First-principles data

[GGA-PBEsol] K2ScInO4 (P-6m2), -1% biaxial strain in the (0001) plane: effective mass of electrons = 0.50 m0
[GW (G0W0 from PBEsol)] Hf2PtS2Se4 (Cm), +2% uniaxial deformation along [001]: calculated VBM–CBM gap = 1.51 eV
[rMS-RPBEl] Ba2HfBiO6 (R-3): formation energy from the elements = -2.40 eV/atom
[HSE] GaAl6BN8 (P3m1): calculated VBM–CBM gap = 4.92 eV